TiCs$_2$IBr$_4$Cl (No. 107) by r²SCAN+D3(BJ)-ATM => total (electronic + ionic) dielectric constant 7.5
Al$_2$GaN$_3$ (No. 44) by DFT (PBEsol) => total (electronic + ionic) dielectric constant 9.1
SnCaO$_3$ (No. 148) by r2SCAN meta-GGA => total (electronic + ionic) dielectric constant 10.1; vs observed: SnCaO3 (perovskite, Pnma): static permittivity 14 (ceramic, 293 K, at 1 MHz)
Ag$_3$ScY$_2$O$_6$ (No. 12) by r2SCAN meta-GGA => total (electronic + ionic) dielectric constant 10.8
Li$_4$OI$_2$ (No. 139), in the unit cell of Li$_4$OBr$_2$ by r²SCAN+D3(BJ)-ATM => total (electronic + ionic) dielectric constant 8.6
Cd$_4$MgSe$_3$S$_2$ (No. 5) by DFT (PBEsol) (remark: doubtful) => total (electronic + ionic) dielectric constant 9.8
ZnCd$_2$MgSe$_4$ (No. 38) by DFT (PBEsol) (remark: doubtful) => total (electronic + ionic) dielectric constant 10.0
AlGa$_2$YN$_4$ (No. 25) by r²SCAN+D3(BJ) => total (electronic + ionic) dielectric constant 11.4
CdInAlSe3Te (P1) by DFT (PBEsol) (remark: doubtful) => total (electronic + ionic) dielectric constant 11.1
PbHf$_2$Ba$_3$O$_9$ (No. 164) by DFT (PBEsol) => total (electronic + ionic) dielectric constant 45.3
ZnCdTe$_2$ (No. 26), strained +1.5% in shear between [100] and [001] by r2SCAN meta-GGA => total (electronic + ionic) dielectric constant 10.4
Zn$_3$BeS$_2$Se$_2$ (No. 35), +1% biaxial strain in (001), no Poisson relaxation by DFT (PBEsol) => total (electronic + ionic) dielectric constant 9.4
SrN$_3$I (No. 11) by r2SCAN meta-GGA => total (electronic + ionic) dielectric constant 12.7
Sr$_5$BaSi$_2$O$_{10}$ (No. 42) by r2SCAN meta-GGA => total (electronic + ionic) dielectric constant 23.4
SnZrCa$_2$N$_4$ (No. 10) by DFT (PBEsol) (remark: doubtful) => total (electronic + ionic) dielectric constant 65.5
GaMg$_2$AgS$_4$ (No. 121) by DFT (PBEsol) => total (electronic + ionic) dielectric constant 8.0